Simulation summary

We ran r2SCAN+rVV10 on one triplet O2 molecule in low-density a-SiO2 (at the transition state in the bottleneck of one cell, centered 3.19 Å from the nearest atom of the unperturbed glass, shortest contact O···O 3.19 Å) (remark: the glass is a bond-switching model; the search can miss sites where the gas takes an electron or reacts; what the saddle joins is unconfirmed; the top is approximate, as no saddle converged) and found that its total Bader charge of the molecule is -0.01 e, its fraction of the gas-phase spin moment remaining localized on the molecule is 1, its internuclear distance of the molecule's bond is 1.225 Å, its maximum atomic displacement of the glass is 0.01 Å and its glass strain energy is 0.00 eV.